monoclinic ZrO2 (P21/c), Ga on Zr's site next to a vacancy of O, charge 0, spin 1/2, on the O site with 3 Zr at a mean 2.09 Å, about C1 symmetry, nucleus: Zr with 7 O at 2.06 to 2.29 Å, 3.4 Å from the atom with the most spin | r²SCAN on HSE06 geometries (remark: not checked against measurements; this charge is never the stable one) | quadrupole coupling eQVzz/h of ⁹¹Zr -27.6 MHz
(111)-oriented CoSi₂ with a bare surface ending in the atomic planes Si, Co, Si, Cl atom (in Cl5W; bonded to W, and to Si of the surface; one of 2 alike) of reacted WCl6 (split into Cl5W (on Co and Si) and Cl (on Si)), 0.91 nm⁻² coverage | r²SCAN ΔSCF on r²SCAN+rVV10 geometries (remark: its lab check passed, but had no case like this; other products may be lower) | core-level Cl 2p3/2 binding energy (from the Fermi level, calibrated to one measured line) 198.93 eV
non-crystalline SiOCN with 11 atom % H (represented by Si₄₀O₄₀N₁₈C₁₀H₁₄), reaction Si-N + CH3OH → Si-OCH3 + H-N of one molecule with one Si-N bond, at one 1.78 Å bond picked as typical, with the attacked Si bonded to 1 O, 2 N and 1 C, and the leaving N to 3 Si at angles of 109° and 126° to the bond, with the molecule beside it, before it reacts | r²SCAN+rVV10 (remark: the glass is a bond-switching model) | Bader charge of the attacked Si 3.05 e | Bader charge of the leaving N -2.29 e | Bader charge of the molecule's O -1.19 e | Bader charge of the transferred H 0.63 e
O(2×1)/Mo(110) with threefold-hollow adsorption at θ_O = 0.5, C atom (in C6H18HfN3; bonded to 3 H and N; one of 6 alike) of reacted Hf(NMe2)4 (split into C6H18HfN3 (on Mo and O) and C2H6N (on Mo)), 0.89 nm⁻² coverage | PBEsol ΔSCF on r²SCAN+rVV10 geometries (remark: not checked against measurements; other products may be lower) | core-level C 1s binding-energy shift (relative to C bonded to 3 H and N in gaseous Hf(NMe2)4, a mean over 8 such atoms, after adding the adsorbate-free surface's work function) -0.53 eV
the reaction ScBr3* → ScBr2* + Br* on Al/Sc-terminated Al3Sc(111) precovered with 3.4 CH3CH(CH2)CH3 per nm², 1.16 nm² cell | harmonic transition-state theory on r²SCAN+rVV10//rev-vdW-DF2 (remark: the same calculation in rev-vdW-DF2 missed its lab check on clean surfaces' barriers; the barrier may be too high, as the path starts above the reactants' lowest state; the saddle has no imaginary mode on a rigid slab; the layer rearranges into a higher form than its reference, and a lower one may exist; any barrier to entering the layer is left out; may be too fast, as any rise to the separated fragments isn't counted) | log10 of the reaction probability per collision from the gas (300 °C, if the layer doesn't block it) 0.0
SiH₃(NiPr₂) on bare tetragonal rutile TiO₂(110), coverage 0.87 per nm², reacted: its Si on 1 O, rearranged, and in the adsorbate 1 Si-H bond opened and 1 N-H bond formed | rev-vdW-DF2//r²SCAN+rVV10 (remark: not checked against measurements; electrons probably enter the slab's conduction band, so it's sensitive to the cell and method; depends on the slab's thickness; other products may be lower) | reactive adsorption energy from the gas (negative if exothermic) -2.09 eV
ZnO(0001) (wurtzite, hydroxylated, 5.6 bridging OH/nm²), Si atom (in C4H13N2Si; bonded to H and 2 N, and to O of the surface) of the adsorbed product of the step O-H* + SiH(NMe2)3 → O-SiH(NMe2)2* + HNMe2, 0.92 nm⁻² coverage | r²SCAN+rVV10 (remark: the slab has an unscreened polarization field; the product may have lower forms) | bond length Si-H 1.50 Å | shortest bond length Si-N 1.73 Å | longest bond length Si-N 1.74 Å | bond length Si-O (to the surface) 1.60 Å | height above the adsorbate-free surface's top heavy atom 1.7 Å
zincblende gallium(III) phosphide, Vac_{Ga}–Hᵢ center, charge -1, spin 1/2, about Cs symmetry, nucleus: P with 4 Ga at 2.36 to 2.38 Å, 3.82 Å from the atom with the most spin, mean of 2 alike | r²SCAN on HSE06 geometries | net spin on the atom (in its Voronoi cell) 0.045 electrons
gas-phase dissociative ionization e⁻ + AsMe2(SiMe3) → AsMe(SiMe3)⁺ (rearranged) + CH3 + 2 e⁻ | CCSD(T)//ωB97X-D3(BJ) (remark: not checked against measurements) | thermochemical threshold energy at 0 K 9.98 eV
gaseous MnCp(C2H4)(CO)2, name: dicarbonyl(cyclopentadienyl)(ethylene)manganese | binary-encounter-Bethe (BEB) theory on G0W0 levels//ωB97X-D3(BJ) (remark: not checked against measurements) | electron-impact ionization rate coefficient (Maxwellian electrons, kT = 2 eV) 1.1e-15 m³/s | electron-impact ionization rate coefficient (Maxwellian electrons, kT = 3 eV) 6.8e-15 m³/s | electron-impact ionization rate coefficient (Maxwellian electrons, kT = 5 eV) 3.8e-14 m³/s | electron-impact ionization rate coefficient (Maxwellian electrons, kT = 10 eV) 1.9e-13 m³/s
amorphous Hf2Si2O5N2, reaction Si-N + H2 → Si-H + H-N of one molecule with one Si-N bond, at one 1.78 Å bond picked for a low product, with the attacked Si bonded to 3 O and 1 N, and the leaving N to 3 Si at angles of 116° and 120° to the bond | PBE0-D3(BJ) on r²SCAN+rVV10 geometries (remark: barely checked against measurements; a learned potential made the glass; probably about 0.2 eV too low, to judge by coupled cluster on molecules; the search is unsure in glasses with a metal) | transition-state energy (relative to the free gas and the empty glass) 1.51 eV | activation barrier (from the molecule's lowest state beside the bond) 1.24 eV
B1 lead sulphide, Feᵢ | r²SCAN+rVV10 | Bader charge of the Fe atom (defect charge +3) 1.12 e | Bader charge of the Fe atom (defect charge +2) 0.94 e | Bader charge of the Fe atom (defect charge +1) 0.74 e